According to AM05, ordered Sn0.25Ge0.25Si0.5O2 (Imm2, No. 44) has a hole mass (harmonic mean over directions) of 1.324 m_e.
At the GLLB-SC level, the beryllium zinc sulfide BeZn3S4 (P3m1, No. 156) shows a hole mass (harmonic mean over directions) of 0.535 m_e.
According to DFT (r2SCAN), the yttrium scandium indium nitride YScInN3 (P3m1, No. 156) (strained +1.5% in shear between [11-20] and [1-100]) (remark: doubtful) has a hole mass (harmonic mean over directions) of 0.478 m_e.
According to DFT (PBEsol), the lithium zinc fluoride LiZnF3 (Pnma, No. 62) (remark: doubtful) has a hole mass (harmonic mean over directions) of 2.143 m_e.
According to DFT (LDA), CdI2-type HfS2 (uniaxial [1-100] strain of -1%) has a hole mass (harmonic mean over directions) of 0.616 m_e.
According to DFT (PBE), the calcium magnesium antimonide CaMg2Sb2 (P-3m1, No. 164) (uniaxial [1-100] strain of +2.4%) has a hole mass (harmonic mean over directions) of 0.204 m_e, an energy relative to the unstrained cell of 3.297 meV/atom and a uniaxial stress, positive in tension of 1.535 GPa.
According to DFT (r2SCAN), monoclinic AlNbO4 (remark: doubtful) has a hole mass (harmonic mean over directions) of 3.073 m_e.
At the DFT (PBE) level, wurtzite GaN (P63mc) (+3% biaxial strain in the (0001) plane, other dimensions held) shows a hole mass (harmonic mean over directions) of 0.310 m_e, an energy relative to the unstrained cell of 26.18 meV/atom and a mean in-plane stress, positive in tension of 11.23 GPa. Measurements on unstrained GaN (P63mc) find a hole mass of 0.6 m_e (density-of-states).
At the PBE+D3(BJ) level, ordered In0.75Ga0.25Te0.25Se0.75 (P3m1, No. 156) (uniaxial [0001] strain of -2%) (remark: doubtful: the gap is so narrow that the bands may be inverted) shows a hole mass (harmonic mean over directions) of 0.071 m_e.
According to DFT (PBE), ordered K0.5Na0.5HSe (Pm, No. 6) has a hole mass (harmonic mean over directions) of 0.782 m_e.
At the mBJ level, MnN2Si (Pna2_1, No. 33) shows a hole mass (harmonic mean over directions) of 1.545 m_e and a largest spin moment on one atom of 4.120 μB.
At the DFT (PBE) level, HfO4Si (P-42_1m, No. 113) (cell parameters taken from HfTiO4) shows a hole mass (harmonic mean over directions) of 2.622 m_e.